At the r2SCAN+SOC level, Al on the Sn site (Al_Sn) (site 2 of 4) in intermetallic Au6CuInSn8 (P-3m1, #164) (site fraction 1/24) (remark: doubtful: it includes the strain energy of another functional's geometry) shows a ΔE_sub of -0.21 eV.
At the HSE06 level, Br substituting for Te in Y10In3Te3 (P-62m) (1 in 6) shows a ΔE_sub of 1.43 eV.
According to HSE06, Sb on the Co site (Sb_Co) in Co3Si (cobalt silicide) (P6_3/mmc, #194) (site fraction 1/18) has a ΔE_sub of 0.94 eV.
At the HSE06 level, N substituting for O in Ca4PdO6 (R-3c) (1 in 24) shows a ΔE_sub of 4.75 eV.
At the r2SCAN+SOC level, Y substituting for Sc (6-fold site) in Sc7Cl12 (R-3) (1 in 14) shows a ΔE_sub of -0.24 eV.
According to r²SCAN, Hf substituting for Ti in TiRh3 (Pm-3m) (1 in 8) has a ΔE_sub of -0.31 eV.
According to BLYP, P on the N site (P_N) (site 1 of 2) in CaSiN2 (Pna2_1, #33) (site fraction 1/16) (remark: doubtful: it includes the strain energy of another functional's geometry) has a ΔE_sub of 2.70 eV.
According to GAM, Na substituting for Ca in Ca2Pt3CuGa4 (P-4m2) (1 in 8) (remark: doubtful: it includes the strain energy of another functional's geometry) has a ΔE_sub of 0.99 eV.
According to r²SCAN, Be on the Ga site (Be_Ga) (next to 1 As, 2 P and 1 Sb) in Ga3PAsSb (Pmn2_1, #31) (site fraction 1/12) (remark: doubtful) has a ΔE_sub of 0.55 eV.
According to vdW-DF, Zr on the Ti site (Zr_Ti) in TiNb2C2 (titanium niobium carbide) (C2/c, #15) (site fraction 1/6) (remark: doubtful: it includes the strain energy of another functional's geometry) has a ΔE_sub of 0.21 eV.
At the SevenNet-l3i5 (machine-learned potential) level, Se on the O site (Se_O) (site 1 of 9) in breyite (CaSiO3) (site fraction 1/36) shows a ΔE_sub of 5.00 eV.
According to r2SCAN+rVV10, C on the N site (C_N) (site 3 of 3) in PbN3Br (Pnma, #62) (site fraction 1/24) has a ΔE_sub of 2.46 eV.
According to PBEsol, a vanadium substitutional in Ru (site fraction 1/36) has a ΔE_sub of -0.57 eV.
According to LAK, H on the O site (H_O) in ZnO (zinc oxide) (F-43m, #216) (site fraction 1/16) (remark: doubtful: it includes the strain energy of another functional's geometry) has a ΔE_sub of 4.87 eV.
At the r2SCAN+D3(BJ) level, Ge on the Ga site (Ge_Ga) in hexagonal GaS (site fraction 1/16) (remark: doubtful) shows a ΔE_sub of 2.22 eV.
At the r²SCAN level, As substituting for S in Hg5S2Te3 (I-4m2) (1 in 10) shows a ΔE_sub of 0.98 eV.